DFT results

Ga$_{7}$AlTe$_{2}$Se$_{6}$ (P3m1) by HSE06+D3(BJ) → computed max. energy gap near E$_{F}$ 1.308 eV, computed ε(lowest unoccupied) − ε(highest occupied) 1.308 eV
RuCu$_{8}$ (C2/m) by DFT (PBEsol) → ρ$_{calc}$ 9.671 g/cm³, ⟨d$_{NN}$⟩ 2.513 Å, average bond length from Ru to its 12 closest atoms 2.561 Å
La$_{2}$RuPd (Fm$\bar{3}$m), neutral vacant ruthenium site (Va$_{\mathrm{Ru}}$), 32-atom simulation cell, with respect to the elemental phases by WC (remark: doubtful: it includes the strain energy of another functional's geometry) → formation energy E$_{f}$ 0.01 eV
Pd$_{6}$BC (P312) by PET-OMAD-S (machine-learned potential) → bulk modulus K 201 GPa
Ba$_{4}$SbSe$_{2}$Br (I4/mmm), substitutional sulfur impurity at the selenium site (S$_{\mathrm{Se}}$), 1 out of 8 by DFT (r2SCAN) → substitution energy E$_{sub}$ 0.09 eV
Ba$_{2}$Zn (I4/mmm) by DFT (r2SCAN) → electronic DOS in a window of about ±0.2 eV centered on the Fermi energy 0.992 states/eV per atom, Fermi-surface average of v$_{F}$ 4.229 10⁵ m/s
Pd2Sn (Pnma), Al substituting for Sn, 1 in 8 by DFT (PBEsol) → electronic DOS in a window of about ±0.4 eV centered on the Fermi energy 0.335 states/eV per atom
Mo$_{3}$Al$_{8}$ (C2/m), substitutional cadmium impurity at the aluminum site (Cd$_{\mathrm{Al}}$) (site 2 of 4), 1 out of 24 by DFT (r2SCAN) → substitution energy E$_{sub}$ 1.59 eV
In3Ga3S8 (Imm2), neutral S vacancy (site 4 of 4), 28-atom cell, from the pure elements by DFT (r2SCAN) → formation energy E$_{f}$ 1.83 eV
AmCl3 (P63/m), (0001) surface, 4.1 Å film by DFT (PBEsol) (remark: doubtful) → computed bandgap 0.00 eV
(100)-oriented BaPd$_{2}$Al surface (Pmmn), 6.5 Å thick layer by DFT (PBEsol) → ⟨d$_{NN}$⟩ 2.680 Å, distance between the top and bottom atomic planes of the slab 4.747 Å, min. internuclear distance 2.473 Å
MgPd5 (R32), Ag substituting for Pd (next to 2 Mg and 10 Pd), 1 in 20 by DFT (PBEsol) → substitution energy E$_{sub}$ 0.06 eV
NbAu2 (Cmcm), (001) surface, 12.0 Å film by rev-vdW-DF2 → electronic DOS in a window of about ±0.2 eV centered on the Fermi energy 0.574 states/eV per atom
delafossite copper indium oxide, substitutional manganese impurity at the copper site (Mn$_{\mathrm{Cu}}$), 1 out of 7 by DFT (PBEsol) (remark: doubtful: the moment doesn't fit the electron count, so bands are partly filled on this k-mesh) → computed max. energy gap near E$_{F}$ 0.269 eV, computed ε(lowest unoccupied) − ε(highest occupied) 0.000 eV
Mg$_{3}$Si$_{2}$ (P4/mbm), neutral magnesium interstitial (Mg$_{\mathrm{i}}$), 40-atom supercell by SCAN+rVV10 → electronic DOS in a window of about ±0.4 eV centered on the Fermi energy 0.290 states/eV per atom
ZnIn2 (Fm-3m) by hybrid DFT (HSE06) (remark: doubtful) → electronic DOS in a window of about ±0.4 eV centered on the Fermi energy 0.269 states/eV per atom
BaYF5 (P4/mmm) by DFT (r2SCAN) → lattice parameter along the a axis 3.858 Å, length of lattice vector c 6.614 Å
(11$\bar{2}$0)-oriented HfTiNi$_{2}$ surface (R$\bar{3}$m), 4.1 Å thick layer by hybrid DFT (HSE06) → computed bandgap 0.00 eV
FrLiZnPo2 (I-4m2), (100) surface, 9.1 Å film by hybrid DFT (HSE06) → specific surface energy 0.24 J m⁻²
(100)-oriented Au$_{3}$Ag$_{5}$ surface (I$\bar{4}$m2), 8.1 Å thick layer by SevenNet-0 (machine-learned potential) → specific surface energy 0.86 J m⁻²
WZ indium(III) arsenide, substitutional iridium impurity at the indium site (Ir$_{\mathrm{In}}$), 1 out of 18 by DFT-LDA → computed ε(lowest unoccupied) − ε(highest occupied) 0.000 eV
B2 MnRh, neutral vacant rhodium site (Va$_{\mathrm{Rh}}$), 32-atom supercell by DFT (PBEsol) → electronic DOS in a window of about ±0.4 eV centered on the Fermi energy 0.848 states/eV per atom, spin polarization near the Fermi level 62.05 %, net spin magnetisation per cell 62.58 Bohr magnetons, maximum local spin moment 3.480 Bohr magnetons
Sn$_{2}$GeS$_{2}$Se$_{4}$ (C2/m), free-standing 2D crystal, number of layers: 1 by HSE06+D3 → electron affinity (EA) 5.20 eV
Ta$_{5}$Mo$_{4}$Ni (P4/mmm) by DFT (PBEsol) → volume 15.9 A^3/atom
Zn$_{4}$P$_{6}$N$_{12}$S (I$\bar{4}$3m), substitutional tin impurity at the phosphorus site (Sn$_{\mathrm{P}}$), 1 out of 12 by AM05 → net spin magnetisation per cell 0.946 Bohr magnetons, maximum local spin moment 0.058 Bohr magnetons
MgHfPt$_{14}$ (P4/mmm), neutral vacant platinum site (Va$_{\mathrm{Pt}}$) (site 5 of 5), 32-atom supercell by DFT (r2SCAN) → electronic DOS in a window of about ±0.4 eV centered on the Fermi energy 0.975 states/eV per atom
(110)-oriented TaAu$_{4}$ surface (I4/mmm), 6.2 Å thick layer by HSE12s (remark: doubtful: it includes the strain energy of another functional's geometry) → specific surface energy 1.39 J m⁻²
Pd$_{2}$AuZn$_{6}$ (P$\bar{6}$2m) by MGGAC → electronic DOS in a window of about ±0.4 eV centered on the Fermi energy 0.310 states/eV per atom
(100)-oriented NbRh$_{2}$Zn surface (I4/mmm), 6.1 Å thick layer by DFT (PBEsol) → electronic DOS in a window of about ±0.2 eV centered on the Fermi energy 1.018 states/eV per atom
(001)-oriented YbNi$_{4}$As$_{2}$ surface (P4$_{2}$/mnm), 9.2 Å thick layer by hybrid DFT (HSE06) (remark: doubtful: it includes the strain energy of another functional's geometry) → specific surface energy 1.55 J m⁻²
La3Rh9P2 (P-3m1), As substituting for P, 1 in 4 by r2SCAN+SOC (remark: doubtful: it includes the strain energy of another functional's geometry) → substitution energy E$_{sub}$ 1.21 eV
CaB$_{2}$NbO$_{6}$ (R$\bar{3}$), neutral vacant calcium site (Va$_{\mathrm{Ca}}$), 40-atom supercell by PBEsol+DMFT → largest persistent d-electron local moment in the paramagnet 0.090 Bohr magnetons, max. instantaneous d moment 1.296 Bohr magnetons